| compound | space group | system | method | result |
|---|---|---|---|---|
| Ni<sub>2</sub>AgZn | P4/mmm | - | DFT (LDA) | density of states N(E) averaged over approximately E<sub>F</sub> ± 0.2 eV 0.400 states/eV per atom; average v<sub>F</sub> 5.206 10⁵ m/s |
| B19 MoIr | Pmma | +1% biaxial strain in the (001) plane | DFT-PBEsol | density of states N(E) averaged over approximately E<sub>F</sub> ± 0.2 eV 0.673 states/eV per atom; average v<sub>F</sub> 5.727 10⁵ m/s; strain energy E<sub>s</sub> 6.462 meV atom⁻¹; half-trace of the in-plane stress tensor (compression negative) 6.823 GPa |